First-principles data

## an O vacancy near the interface of amorphous Al2O3 on bixbyite In2O3(001), 1.1 Å into the amorphous Al2O3 from interface 2, at a site bonded to 3 Al + 1 In
DFT-HSE06 results
remark: one site in one model; one charge is only metastable; a nearby site is lower; a lower state of another sort isn't counted; not converged with the cell's size; a charge may be bound only by the small cell; a lower structure may be missing; this method missed its lab check; includes rebonding
vertical level above valence band of bixbyite In2O3 (charge +1 to +2): 2.36 eV
E$_{rel}$ (q: +1 → +2, after the vertical transition): 1.95 eV
1D configuration coordinate offset ΔQ, charge states +2/+1: 14.4 amu^½ Å